Simulation summary

Si₂CGe (P3m1), (112̄0)-oriented surface, 5.1 Å slab | PBE | density of states within about 0.2 eV of the Fermi energy 0.249 states/eV per atom
face-centered cubic Ag, (111)-oriented surface, 21.1 Å slab | r2SCAN+SOC | density of states within about 0.2 eV of the Fermi energy 0.276 states/eV per atom
CoTiO₃ (R3̄), (0001)-oriented surface, 13.8 Å slab | PBEsol | density of states within about 0.2 eV of the Fermi energy 0.697 states/eV per atom | spin polarisation of the electronic states near the Fermi level -100 % | maximum local spin moment 2.397 μ_B
W₂MoGe₂Si₄ (Imm2), (110)-oriented surface, 9.3 Å slab | PBE | density of states within about 0.2 eV of the Fermi energy 0.493 states/eV per atom
TaNbWC₃ (Imm2), (010)-oriented surface, 6.7 Å slab | RPBE | density of states within about 0.2 eV of the Fermi energy 0.496 states/eV per atom
MnRh, slab cut parallel to the (110) plane, about 8 Å thick, with rhenium in place of the outermost manganese | revPBE | density of states within about 0.2 eV of the Fermi energy 1.187 states/eV per atom | spin polarisation of the electronic states near the Fermi level 13.53 % | maximum local spin moment 2.969 μ_B
Ta₂WMo (Immm), (010)-oriented surface, 9.2 Å slab | WC | density of states within about 0.2 eV of the Fermi energy 0.769 states/eV per atom
SnGeSb2 (R3m), (11-20) surface, 9.7 Å film | PBEsol (remark: doubtful) | density of states within about 0.2 eV of the Fermi energy 0.302 states/eV per atom